Simulation summary

[r²SCAN] Sc3Cu2Al7 [C2/m], Si substituting for Al (6-fold site), 1 in 21: lattice parameter a = 9.170 Å, unit-cell parameter b = 5.295 Å, unit-cell parameter c = 8.767 Å, mean dopant-site bond length (CN = 6) = 2.635 Å, relative change in volume per atom = -0.790 %
[r²SCAN] YLuCl3F3 [Fmm2] (remark: doubtful: the cell and its end members may not have kept one structure): mixing energy relative to YLuF6 and YLuCl6 in the Fm-3m structure = 0.808 meV per atom
[HISS] SnCu2Sc2 [Cmmm], (110) facet, 7.9 Å film (remark: doubtful: it includes the strain energy of another functional's geometry): E_surf = 1.52 J/m²
[rVV10] Pt5Se9Te [P1], neutral selenium monovacancy (V_Se) (site 2 of 9), 30-atom cell: density of states within about 0.4 eV of the Fermi energy = 0.340 states/eV per atom